Computed values

an O vacancy in amorphous InGaZnO4 of low density (4.75 g/cm³) (mean over sites) was studied in DD-PBE0 + transition-state theory with r2SCAN prefactors (remark: a learned potential made the glass; not checked against measurements), where its log10 rate constant (s⁻¹) at 100 °C for the lowest-barrier vacancy migration step, q = +2 equals 2.5, its log10 rate constant (s⁻¹) at 250 °C for the lowest-barrier vacancy migration step, q = +2 equals 5.5 and its log10 rate constant (s⁻¹) at 400 °C for the lowest-barrier vacancy migration step, q = +2 equals 7.1.